- tetragonal Al2SbAs (P-4m2, no. 115): PET-OMAD-S (machine-learned potential) bulk elastic modulus 58 GPa